| compound | system | functional | remark | O 1s core-level binding energy (CLBE, from the surface's pre-adsorption vacuum level, aligned to one measured peak) [eV] | O 1s chemical shift referenced to the substrate's own O 1s line [eV] |
|---|---|---|---|---|---|
| amorphous HfO2 with 6.7 OH per nm² | surface O atom (bonded to H and 3 Hf; 1.6 Å below the adsorbate-free surface's top heavy atom) beside the adsorbed product of the step O-H* + Ta(NMe2)5 → O-Ta(NMe2)4* + HNMe2, coverage 0.84 per nm² | HSE06 ΔSCF on r2SCAN+rVV10 geometries | its lab check passed, but had no case like this; one small patch, and a learned potential made the glass; the product may have lower forms | 536.96 | 2.61 |